Computed values

Task: estimate the r2SCAN+rVV10 result for fluorinated monoclinic ZrO₂(001), with 7.5 bridging F per nm², after replacing 5.6 O per nm² by 2 F each (surface unit cell of 1.07 nm²) (remark: from a provisional projection).
Answer: ICOHP averaged over the bonds from added F to its Zr neighbours (3 bonded, one or more over 0.6 Å higher than the F) -2.43 eV and bond order (ICOBI) averaged over the bonds from added F to its Zr neighbours (3 bonded, one or more over 0.6 Å higher than the F) 0.25